Simulation summary

* normal O site near the interface of an amorphous HfO2 film on amorphous InGaZnO4, 6.5 Å into the amorphous InGaZnO4 from interface 2, total charge +1, reaction: O-H → H on another O, sought towards the channel's middle: HSE06 + transition-state theory with a kT/h prefactor (remark: one path at one site in one model; not checked against measurements) log10 of the zero-point-energy-corrected forward reaction frequency in Hz (s⁻¹) at 125 °C 9.9, log10 of the zero-point-energy-corrected forward reaction frequency in Hz (s⁻¹) at 400 °C 11.4, log10 of the reverse-reaction rate per second with zero-point vibrational energy correction, 125 °C 4.6, log10 of the reverse-reaction rate per second with zero-point vibrational energy correction, 400 °C 8.2
* neutral Tc atom interacting with a neutral Ag atom in vacuum, lowest-lying state found, rV(r)/(Z_1Z_2) in atomic units: scalar-relativistic r2SCAN (remark: not checked against measurements) screening function φ(0.35 Å) 0.0974, screening function φ(0.4 Å) 0.0763, screening function φ(0.45 Å) 0.0610, screening function φ(0.5 Å) 0.0499, screening function φ(0.6 Å) 0.0343, screening function φ(0.7 Å) 0.0234
* amorphous oxide with a metal composition of In:Ga:Zn = 4:2:3, O atom (bonded to 3 In and 1 Zn; 3.31 Å from the defect) at interstitial H (charge +1; as a hydroxyl; nearest metals In at 2.6 Å, In at 2.7 Å, Zn at 2.9 Å, In at 3.2 Å and In at 3.3 Å): DFT-r2SCAN (remark: not checked against measurements; a learned potential made the glass; without the cell's charged background, about 0.2 eV higher per unit of positive charge; with the core hole its sign may differ) initial-state O 1s core-level binding energy shift relative to the O average in the defect-free film 0.11 eV, initial-state chemical shift of the O 1s XPS binding energy from the same atom's defect-free value 0.08 eV
* hydrolytic cleavage of the gallium–oxygen bond of the Ga2O3 model compound GaF2(H2O)-OGa(OH)2(H2O) by H3O⁺ in aqueous acid, hydrolysis in 1 M etchant with 3 extra explicit solvent waters: ωB97M-V/C-PCM//B3LYP-D4 (remark: this method missed its lab check; the metal has fewer neighbors than in many solids, so may react far more easily than its film; the metal may hold too few waters; ωB97M-V's barriers on metals are below measured ones; forms with a further bridge, which can be much lower, were left out) ΔG‡(25 °C, largest rise from reactants or any earlier minimum) 46.0 kJ mol⁻¹, log10 k (Eyring, per bond, k in s⁻¹, 25 °C, 1 M etchant) 4.7
* gas-phase reaction Si(nPr)F3 → SiHF3 + propene: CCSD(T)//PBE0-D3(BJ) (remark: not checked against measurements) reaction enthalpy at 298 K 127.2 kJ mol⁻¹
* reaction [Co(H2O)6]²⁺ + NO3⁻ ⇌ [Co(NO3)(H2O)5]⁺ + H2O in aqueous solution, ligand, in any protonation state: nitrate: PBE0-D3(BJ)/SMD//B3LYP-D4 with no outer waters (remark: the same calculation in ωB97M-V/SMD missed its lab check; the method's mean absolute error on like measurements is 8.8 log units) log10 of the complex formation constant at 25 °C 1.9
* gas-phase ligand exchange RuCp2 + AlH3 → RuHCp + AlH2Cp: ωB97M-V//ωB97X-D3(BJ) (remark: not checked against measurements) enthalpy of reaction at 298 K 276.6 kJ mol⁻¹, reaction free energy ΔG at 100 °C and 1 bar 247.7 kJ mol⁻¹, reaction free energy ΔG at 200 °C and 1 bar 240.2 kJ mol⁻¹, reaction free energy ΔG at 300 °C and 1 bar 232.8 kJ mol⁻¹, reaction free energy ΔG at 400 °C and 1 bar 225.4 kJ mol⁻¹
* α-quartz silicon(IV) oxide in P3221, No. 154, H-H pair (H_{i}–H_{i}), charge -1, spin 1/2, about C2 symmetry, nucleus: Si with 2 H at 1.63 Å and 4 O at 1.68 to 1.73 Å, 1.63 Å from the atom with the most spin: DFT-HSE06 (remark: this charge is never the stable one) ∫(ρ↑ − ρ↓) dV over the atom's Voronoi cell 0.047 electrons, s-projected spin magnetization within the atom's PAW sphere -0.006 electrons, net p-electron spin within the atom's projector augmented-wave sphere 0.023 electrons, d contribution to the site's PAW-sphere spin magnetisation 0.036 electrons
* adsorbate-free (111) surface of CoSi2 with Si/Co/Si as its top three atomic layers, N atom (bonded to H and 2 C, and to Si of the surface) of intact adsorbed HNEt2, areal coverage of 0.91 per square nanometer: PBEsol ΔSCF on r2SCAN+rVV10 geometries (remark: its lab check passed, but had no case like this) binding energy Eb of the nitrogen 1s level with respect to the Fermi energy after calibration to one experimental line 400.55 eV
* hydroxylated monoclinic ZrO2(-111), with 4.5 bridging OH per nm², reaction C6H11O* + H2O → C6H12O + OH* at a full inhibitor layer of 3-hexyne (bound by hexyne + H* → C6H11*; 3.0 per nm²), 1.33 nm² cell: HSE06-D3(BJ)//r2SCAN+rVV10 (remark: r2SCAN+rVV10 missed its lab check on layers' densities and losses) energy of the adsorbed products relative to the separated reactants -0.21 eV, reaction energy from the separated reactants to the separated products 0.77 eV, ΔE_rxn (separated reactants → separated products, surface annealed) 0.62 eV, energy required to desorb the gaseous product 0.98 eV
* Ti (titanium) in P63/mmc, No. 194, interstitial Cu atom (Cu_{i}): PBEsol on r2SCAN geometries (remark: not checked against measurements; it pushes an atom of Ti off its site) impurity formation energy of Cu with μ_Cu = E_bulk(Cu) 1.89 eV
* tetragonal (P42/nmc) Hf0.5Zr0.5O2:Cr with Cr at a cation-site fraction of 18.8% and compensating V_O at an O-site fraction of 4.69%, cell and ions relaxed to zero stress, single Hf13Zr13Cr6O61 SQS cell: r2SCAN+rVV10 (remark: the tetragonal cell is distorted, and is tetragonal only on average) effective number of nearest neighbors of Cr 5.4, average bond length of Cr 1.976 Å, effective number of nearest neighbors of Hf 6.5, average bond length of Hf 2.127 Å, effective number of nearest neighbors of Zr 6.3, average bond length of Zr 2.131 Å
* Mo in place of one Si atom 2.7 Å below the Si-terminated IrSi(011) surface, axes b < a < c: rev-vdW-DF2 (remark: a whole plane shifted sideways, so it may depend on the slab's size) height h of Mo above the top atoms of the bare surface -2.42 Å, off-centre displacement of the molybdenum atom 0.26 Å, nearest-neighbor Mo–Ir distance 2.40 Å, nearest-neighbor Mo–Si distance 2.88 Å, Bader charge on Mo 1.11 e, maximum host-atom displacement Δr_max 0.47 Å
* gas-phase dissociation TiCp(OMe)3⁻ → TiCp(OMe)2⁻ + OCH3: ωB97M-V//ωB97X-D3(BJ) (remark: not checked against measurements; a ground state's spin is unsure) dissociation energy at 0 K 4.09 eV
* gas-phase reaction Al(EtCp)(CH3)2 → Al(EtCp) + C2H6: CCSD(T)//PBE0-D3(BJ) (remark: not checked against measurements) reaction enthalpy at 298 K 48.3 kJ mol⁻¹
* gallium aluminum nitride GaAl7N8 in Cm, No. 8, interstitial Ru atom (Ru_{i}), ordered compound, μi set to the pure elements: DFT-HSE06 (remark: a lower state may be missing; a hybrid suits this metal reservoir poorly; not checked against measurements) formation energy (EF = Eg/2) 6.93 eV, stable charge state q at midgap EF 2 e, E_form at the VBM (q = +3) 1.17 eV, E_form at the VBM (q = +2) 1.70 eV, E_form at the VBM (q = +1) 5.02 eV, E_form at the VBM (q = 0) 8.70 eV